First-principles data

With CCSD(T)//ωB97X-D3(BJ), we obtain for gaseous ZrCl(OMe) (name: chloro(methoxo)zirconium) (remark: not checked against measurements; a ground state's spin is unsure; not a one-electron transition, so may not be a spectrum's first strong band) a vertical ionization energy of 6.84 eV.
Calculations on N on O's site in amorphous In-Ga-Zn oxide (In:Ga:Zn = 1:3:2) (at an O site originally bonded to Ga at 1.79 Å, Zn at 1.94 Å, Zn at 2.10 Å, In at 2.41 Å) with DD-PBE0 (remark: a learned potential made the glass; not checked against measurements, and a related check on crystals missed; one site in one model; includes a lasting rearrangement of the glass) yield a transition level below conduction band (+1/-1) of 1.40 eV and a transition level above valence band (+1/-1) of 2.56 eV.
With RPBE on rescaled r²SCAN geometries, we obtain for Cl interstitial migration in Al3Sc in Pm-3m (remark: not checked against measurements) a migration barrier for diffusion in three dimensions (without zero-point energy) of 0.48 eV and a migration barrier for diffusion in three dimensions (with zero-point energy from r2SCAN) of 0.49 eV.
With HSE06 on r²SCAN+rVV10 geometries, we obtain for La:HfO2 in the antipolar Pbca phase, 12.5 cation% La, with compensating V_O on 3.12% of O sites (stress-free, one quasi-random Hf28La4O62 cell) (remark: not checked against measurements) an energy relative to the polar Pca21 phase of 2.7 meV per formula unit.
With LAK on r²SCAN geometries, we obtain for an O atom (bonded to 1 In and 2 Ga; 3.73 Å from the defect) at an O vacancy (charge +2; the missing O was bonded to 1 In and 2 Zn; nearest metals Zn at 1.9 Å, Zn at 2.3 Å, In at 2.4 Å, Zn at 3.3 Å and In at 3.3 Å) in amorphous InGaZnO4 generated with a cooling rate of 270 K/ps (remark: such values missed their lab check; a learned potential made the glass) a quadrupole coupling C_Q of ¹⁷O of 3.22 MHz.
With HSE06 on r²SCAN geometries, we obtain for an O atom (bonded to 2 In, 1 Ga and 1 Zn; to 1 In, 1 Ga and 1 Zn without the defect; 3.12 Å from the defect) at an O vacancy holding one H (charge -1; as H on metal; the missing O was bonded to 2 Ga and 1 Zn; nearest metals Zn at 1.7 Å, Ga at 1.8 Å, Ga at 2.6 Å, Zn at 2.9 Å and In at 3.2 Å) in amorphous In-Ga-Zn oxide (In:Ga:Zn = 2:1:2) (remark: such values missed their lab check; a learned potential made the glass; it may ionize in a larger cell; metals trap two of the electrons, and in HSE06 such forms are almost never as stable as charge +1; includes a lasting rearrangement of the glass) a quadrupole coupling C_Q of ¹⁷O of -2.79 MHz.
Calculations on tetragonal (P42/nmc) Hf0.5Zr0.5O2 with Zn on 3.12% of the cation sites and compensating vacancies on 1.56% of the O sites (clamped to the polar phase's (001) plane at +2% biaxial strain, in its own lowest orientation, one quasi-random Zr16Hf15ZnO63 cell) with HSE06 on r²SCAN+rVV10 geometries (remark: not checked against measurements; the tetragonal cell is distorted, and is tetragonal only on average) yield a calculated band gap (counting any defect levels) of 5.54 eV.
With RPBE, we obtain for a single silicon adatom on the silicon-terminated (001) face of ThSi2-structured LaSi2 (ideal cut, lowest-energy termination) (remark: not checked against measurements; this ideal face wouldn't be stable in equilibrium) an effective formation energy (against the bulk, stoichiometric crystal at 300 °C) of -0.38 eV.
With PBEsol on HSE06 geometries, we obtain for N on O's site in HfSiO4 in I41/amd (charge +2, spin 1/2, about C1 symmetry, nucleus: O with 1 Si at 1.60 Å and 2 Hf at 2.14 to 2.31 Å, 2.8 Å from the atom with the most spin) (remark: a lower, rearranged state exists) an isotropic ¹⁷O hyperfine coupling a of -2.70 MHz, an axial ¹⁷O hyperfine coupling b (A∥ = a + 2b) of -6.47 MHz, a quadrupole coupling eQVzz/h of ¹⁷O of -2.38 MHz and a net spin on the atom (in its Voronoi cell) of 0.038 electrons.
Calculations on F_i in a-Ga-Zn-O (Ga:Zn = 2:1) (at a site where it rests at charge -1 as a fluoride ion, with F bonded to Ga at 1.83 Å, Zn at 2.28 Å, Fermi level at the conduction band minimum, against ½F2) with HISS (remark: a learned potential made the glass; not checked against measurements; one site in one model) yield a formation energy (charge -1) of -4.43 eV.
Calculations on migration of atomic oxygen into the Ir(211) stepped surface (the most weakly bound atom of an adsorbed layer of 9.6 O atoms/nm² (7 per cell), with the others left on the surface, from its most stable site on the surface to that up to 2.15 Å deep) with RPBE on rescaled rev-vdW-DF2 geometries (remark: not checked against measurements; the saddle leads to a state with another adatom moved) yield an overall barrier (without zero-point energy) of 1.92 eV.
Calculations on a surface Ga atom (bonded to 2 O and 3 F; 1.2 Å below the surface's top heavy atom; one of 4 alike) of fluorinated β-Ga2O3(010), with 2.9 terminal F and 8.7 bridging F per nm² with HSE06 ΔSCF on r²SCAN+rVV10 geometries (remark: its lab check passed, but had no case like this; the surface is metastable, as it has a lower form) yield a core-level Ga 2p3/2 binding-energy shift (relative to the substrate's own line) of 1.05 eV.
With rev-vdW-DF2, we obtain for the band of the antisymmetric Hf-Cl stretch of Cl bonded to Hf (2 modes per cell) at the reacting site after the step Si-H* + HfCl4 → Si-HfCl3* + HCl on Si(110), with one H on each top Si atom (1.3 nm² cell) (remark: not checked against measurements; the product may have lower forms) an infrared intensity (per cell, field normal to the surface) of 1.8 km/mol.
Calculations on the gas-phase reaction Si(OMe)3(OCH2CF3) → Si(OMe)3 + OCH2CF3 with PBE0-D3(BJ) yield a Si-O distance to the leaving ligand in the reactant of 1.637 Å, a total Wiberg-Mayer bond order to the leaving ligand of 0.73, a relaxed force constant of the bond that breaks of 467 N/m, a Bader charge on the leaving ligand in the reactant of -0.83 e and an electronic dissociation energy to unrelaxed fragments of 525 kJ/mol.
With PBEsol, we obtain for Zn-Si co-doped wurtzite AlN with 8.33% Zn and 8.33% Si on the cation sites ((0001) film at +1% biaxial strain, one quasi-random Al40Zn4Si4N48 cell, uniform polarization reversal through the layered hexagonal structure) (remark: not checked against measurements) a switching barrier of 345.0 meV per formula unit, an energy of the reversed state relative to the start, with the dopants left in place of 0.6 meV per formula unit and a spontaneous polarization (half the charge switched along c) of 130.7 μC/cm².
Calculations on the antiphase boundary on (110) in CdSe in F-43m (after sliding sideways from the ideal structure, repeated every 30 Å) with HSE06 on r²SCAN geometries (remark: not checked against measurements) yield a calculated band gap narrowing of 1.055 eV, a valence band edge relative to the perfect crystal's of 0.973 eV, a conduction band edge relative to the perfect crystal's of -0.081 eV and a calculated band gap without the fault of 1.486 eV.